DFT results

orthorhombic CoCd₄ [Ibam]; PBEsol; spin polarisation near the Fermi level -27.82 %
V2Sn2S7Se [P3m1], at 1 GPa; v2-sregTM; spin polarisation near the Fermi level 84.57 %; largest spin moment on one atom 1.231 μB
trigonal Sn₄Ru₆Pd [P3m1], at 9 GPa; PBEsol (remark: doubtful: the run may have ended in a false, metastable or unconverged electronic or spin state); spin polarisation near the Fermi level -1.31 %
tetragonal NiCoV₂Si₂ [P4̄m2], biaxial ε_∥ = +1%, (001) plane; mBEEF (remark: doubtful); spin polarisation near the Fermi level 91.18 %
tetragonal Co₅NbTi₄ [P4/mmm], at 8 GPa; r²SCAN; spin polarisation near the Fermi level 36.17 %
rhombohedral RhNaF₆ [R3̄]; AM05; spin polarisation near the Fermi level -99.91 %; largest spin moment on one atom 1.116 μB
Fe5CoNi4 [Cmmm]; PBEsol (remark: doubtful); spin polarisation near the Fermi level -49.77 %
tetragonal NiCo₃Ta₂Si₄ [P4̄m2]; PBEsol; spin polarisation near the Fermi level 2.61 %; largest spin moment on one atom 0.381 μB; magnetocrystalline anisotropy (positive for an easy axis) 0.011 meV/atom; magnetocrystalline anisotropy per volume (positive for an easy axis) 0.141 MJ/m³; orbital moment of the most magnetic element 0.012 μB; shear modulus (Hill average) 104.8 GPa
tetragonal RuLuCa₂O₆ [P4/mmm]; r²SCAN (remark: doubtful); spin polarisation near the Fermi level 10.59 %
tetragonal Co₅Al₄ [I4/mmm], in the Fe₄Co₅ lattice; GAM (remark: doubtful); spin polarisation near the Fermi level -65.90 %
hexagonal Co₃Re [P6₃/mmc]; r²SCAN; spin polarisation near the Fermi level 43.67 %; largest spin moment on one atom 0.921 μB
orthorhombic Fe₄EuCaSi₄ [Cmmm]; SCAN+rVV10; spin polarisation near the Fermi level 2.00 %; largest spin moment on one atom 6.450 μB
CeRhNiSnSb [P4/nmm]; PBEsol; spin polarisation near the Fermi level 60.48 %; largest spin moment on one atom 0.397 μB
CsRb3Mn2Sb4 [Amm2]; TASK; spin polarisation near the Fermi level 63.40 %; largest spin moment on one atom 4.060 μB
Ba2CoB2O6 [R-3m], +2.4% biaxial strain in the (0001) plane; mBEEF; spin polarisation near the Fermi level -100 %; largest spin moment on one atom 2.664 μB
trigonal CrV₂S₄Se₂ [P3m1]; LDA; spin polarisation near the Fermi level -21.56 %